Calculated properties

At the r²SCAN on HSE06 geometries level, a niobium substitutional on zirconium complexed with interstitial oxygen in m-ZrO2 (charge 0, spin 1/2, about C1 symmetry, nucleus: Zr with 8 O at 2.07 to 2.36 Å, 2.12 Å from the atom with the most spin) (remark: this charge is never the stable one; the isotropic part lacks core polarization; in a test radical the isotropic part was over 25% off the all-electron value) shows an axial ⁹¹Zr hyperfine coupling b (A∥ = a + 2b) of 0.38 MHz.